Calculated properties

- Sr3Pd6In2 (space group Im-3m): r2SCAN Bader volume averaged over Sr sites 20.9 Å³, Bader volume averaged over Pd sites 22.2 Å³, Bader volume averaged over In sites 24.1 Å³
- Y6P5S (space group #12): r2SCAN Bader volume averaged over Y sites 15.0 Å³, Bader volume averaged over P sites 30.6 Å³, Bader volume averaged over S sites 28.3 Å³
- W3Cr4 (space group #139): r2SCAN Bader volume averaged over W sites 16.8 Å³, Bader volume averaged over Cr sites 11.7 Å³
- Zr2Pd4Au3 (space group C2/m): r2SCAN Bader volume averaged over Zr sites 12.7 Å³, Bader volume averaged over Pd sites 17.1 Å³, Bader volume averaged over Au sites 19.3 Å³